| formula | space group | functional | wavelength of the reflectance dip [nm] | reflectance at the dip minimum [%] |
|---|---|---|---|---|
| Ga2NiSm | Cmmm | DFT-r2SCAN | 400 | 35 |
| Co5Fe3 | R-3m | DFT-r2SCAN | 540 | 49 |
| Mg2Ni3Sc2 | R-3m | DFT-r2SCAN | 420 | 42 |
| ScPdZnGa | F-43m | DFT-r2SCAN | 440 | 34 |
| Y2Au3Al4Sn | P-4m2 | DFT-r2SCAN | 710 | 50 |
| AlIrV6 | Pm-3 | DFT-r2SCAN | 400 | 56 |
| BaPd2Si | Pnma | DFT-r2SCAN | 450 | 38 |
| EuFeOSe | P4/nmm | DFT-r2SCAN | 460 | 15 |
| AuSiY2 | Amm2 | DFT-r2SCAN | 690 | 47 |
| PdPt5Zn2 | Pbam | DFT-r2SCAN | 650 | 64 |
| HfNbTe4 | P-3m1 | r2SCAN+rVV10 | 480 | 28 |
| BiTe4Y5 | I4/mmm | r2SCAN+rVV10 | 530 | 19 |